Formula, Space group, System, Theory, Remark, Result
the reaction TiI4* + Al* → TiI3* + AlI* on Al-terminated Al3Ti(110) precovered with 17.1 Al per nm², -, 1.4 nm² cell, optB88-vdW//rev-vdW-DF2, "the same calculation in rev-vdW-DF2 missed its lab check on clean surfaces' barriers; an adsorbed state may be short-lived; it may split as it lands; the surface itself rearranges; the layer rearranges into a higher form than its reference, and a lower one may exist; only an estimate, as no saddle converged", transition-state energy relative to the separately adsorbed reactants 0.05 eV
Cr dopant at the coincident-lattice interphase boundary between Cu(111) and body-centred cubic Ta(110), -, "one solute atom per 0.78 nm², with Ta strained 3.1% and -2.7% to fit a 14:10 surface-cell match at 10.2° rotation", PBEsol, "not checked against measurements; an idealized interface, with no sites tried inside the Ta", segregation energy at the preferred site with respect to the substitutional position in bulk Cu (negative = exothermic) -0.31 eV
"SiICH3(ads) → CH3(ads) + SiI(ads) on C54-TiSi2(131), Si/Ti-terminated, Miller indices referred to axes a < b < c", -, -, harmonic transition-state theory on optB88-vdW//rev-vdW-DF2, the same calculation in rev-vdW-DF2 missed its lab check on barriers, "log10 k_fwd (s⁻¹) at 200 °C -1.8; log10 k_fwd (s⁻¹) at 300 °C 0.7; log10 k_fwd (s⁻¹) at 400 °C 2.5; common logarithm of the rate constant of the back reaction in s⁻¹ per site, at 300 °C and unit coverages -1.0"
bare TiN(100), -, "N atom (in NH2; bonded to 2 H, and to Ti of the surface) of the adsorbed product of the step NH3 → NH2* + H* (NH3 dissociates at a bond to H), coverage 0.86 per nm²", r2SCAN ΔSCF on r2SCAN+rVV10 geometries, "its lab check passed, but had no case like this; the program warned about the relaxation's electronic state; the product may have lower forms", "E_B(N 1s) (E_F = 0, calibrated to one experimental line) 397.38 eV; XPS chemical shift of N 1s from the substrate component 0.16 eV; ΔBE_initial(N 1s) vs. substrate peak -1.05 eV; final-state term of ΔE_B(N 1s) relative to the substrate peak 1.21 eV"
amorphous gallium zinc oxide with an atomic Ga:Zn ratio of 1:2, -, "O atom (bonded to 1 Ga and 3 Zn at 1.87 to 2.18 Å) (the lower in coupling of 2 such), melt-quench model no. 4, without defects", r2SCAN, such values missed their lab check; a learned potential made the glass, ¹⁷O quadrupole coupling constant (C_Q) -2.46 MHz; quadrupole asymmetry parameter η 0.77
a shorted capacitor of tetragonal (P4mm) BaTiO3 (001) between Pt(001) electrodes, -, "17 cation planes thick, ending in BaO, fcc Pt strained to fit the film, abrupt single-domain model", PBEsol in Quantum ESPRESSO on r2SCAN+rVV10 geometries, not checked against measurements, normal component of the electric field within the film (negative if directed against the polarisation) 1.3 MV/cm
zinc-blende GaAs, F-43m, "S on As's site next to interstitial H, net spin 0 μB at charge +2 and 1 μB at charge +1, in a metastable form at charge +2", DD-r2SCAN, one charge is never the lowest (negative U); the pair isn't bound at some charges; such values missed their lab check, "structural relaxation energy of the q = +2 state from the atomic positions of the q = +1 state 0.78 eV; S (q = +2, from the q = +1 geometry) 26; effective mode energy in charge state +2, one-dimensional +2/+1 configuration coordinate 29 meV; structural relaxation energy of the q = +1 state from the atomic positions of the q = +2 state 0.59 eV; S (q = +1, from the q = +2 geometry) 23; effective mode energy in charge state +1, one-dimensional +2/+1 configuration coordinate 25 meV"
gaseous TiF4(OMe2), -, name: (dimethyl ether)tetrafluorotitanium, binary-encounter-Bethe (BEB) theory on G0W0 levels//ωB97X-D3(BJ), not checked against measurements, Maxwellian EII rate coefficient at kT_e = 2 eV 7.2e-17 m³/s; Maxwellian EII rate coefficient at kT_e = 3 eV 1e-15 m³/s; Maxwellian EII rate coefficient at kT_e = 5 eV 1e-14 m³/s; Maxwellian EII rate coefficient at kT_e = 10 eV 7.3e-14 m³/s
indium gallium zinc oxide, "P2/m, No. 10", "vacant indium site neighboring a tungsten substitutional on indium, Ga and Zn ordered in rows, charge +1, spin 1/2, on the In site with 6 O at a mean 2.19 Å and the In site with 6 O at a mean 2.19 Å, about C1 symmetry, nucleus: In with 6 O at 2.07 to 2.47 Å, 4.05 Å from the atom with the most spin", r2SCAN on HSE06 geometries, the isotropic part lacks core polarization, ¹¹⁵In isotropic hyperfine constant -9.77 MHz; axial hyperfine parameter b for indium-115 (with A∥ = a + 2b) 0.17 MHz
aqueous equilibrium [Pb(C2H5O7P2)(H2O)3]⁻ ⇌ [Pb(C2H4O7P2)(H2O)]²⁻ + 2 H2O + H⁺, -, "ligand, in any protonation state: 1-hydroxyethane-1,1-diphosphonate", ωB97M-V/SMD//B3LYP-D4 with 12 explicit outer waters, this method missed its lab check; the method's mean absolute error on like measurements is 1.6 log units, "dissociation constant (pKa, 25 °C) 3.5; standard Gibbs free energy change for the reaction at 25 °C 20.1 kJ/mol"
"SH added to a Si dangling bond backed by two N and one O, near the interface between Si4O5N2 and the (001) face of Si", -, "depth in a-Si4O5N2 = 4.1 Å, relative to interface 1", HISS, one site in one model; shallow levels aren't counted; a lower structure may be missing, thermodynamically stable charge state across the entire band gap of Si 0.00 e
amorphous In-Zn oxide (In:Zn = 2:1), -, "O atom (bonded to 4 In; 2.98 Å from the defect) at interstitial H (charge +1; as a hydroxyl; nearest metals In at 2.5 Å, In at 2.6 Å, Zn at 2.7 Å, In at 2.8 Å and Zn at 2.9 Å)", LAK on r2SCAN geometries, such values missed their lab check; a learned potential made the glass, ¹⁷O quadrupole coupling constant (C_Q) 3.55 MHz
transition state of the gas-phase protolysis Ni(CH2CHCH2)Cp + PH3 → Ni(PH2)Cp + CH3CHCH2, -, S = 1 pathway, ωB97X-D3(BJ), -, r(H–C) for the bond being formed 1.46 Å; Mayer bond order of the incipient H···C bond 0.44
F occupying the oxygen site in amorphous 2:1:3 In-Ga-Zn oxide, -, site average, DD-PBE0, "a learned potential made the glass; not checked against measurements; some of the neutral vacancies are shallow in r2SCAN, and may ionise in a larger cell", "Fermi level, counted upwards from the conduction band minimum, at which the ion takes two electrons and parts into a neutral O vacancy and a distant ion (charge +1) 0.38 eV"
amorphous Ga-Zn oxide (Ga:Zn = 5:1), -, "Ga atom (neighbours O at 1.82, 1.86, 1.88 and 1.92 Å; nearest metal Zn at 2.94 Å; 3.13 Å from the defect) at interstitial H (charge +1; as a hydroxyl; nearest metals Ga at 2.4 Å, Zn at 2.6 Å, Ga at 2.6 Å, Zn at 3.1 Å and Ga at 3.1 Å)", r2SCAN, "not checked against measurements; a learned potential made the glass; includes a lasting rearrangement of the glass; without the cell's charged background, about 0.2 eV higher per unit of positive charge; with the core hole its sign may differ", "initial-state ΔBE(Ga 1s) vs. the Ga mean in the defect-free film 0.27 eV; ΔE_B(Ga 1s, initial state) with respect to the same site in the defect-free cell 0.26 eV"
aqueous reaction [Ce(C6H4O2)2(H2O)4]⁻ + C6H4O2²⁻ → [Ce(C6H4O2)2(C6H5O2)(OH)]³⁻ + 3 H2O, -, "ligand, in any protonation state: catecholate", r2SCAN-D4/SMD//B3LYP-D4 with no outer waters, "the same calculation in ωB97M-V/SMD missed its lab check; the method's mean absolute error on like measurements is 10.1 log units; Ce's f orbital was held fixed, which can move it by several kJ/mol", log10 K_assoc at T = 25 °C 12.8